NiTa2Te5 (Cmcm) by r2SCAN+rVV10 → ρλ product along the least favorable axis 759 ×10⁻¹⁶ Ω m²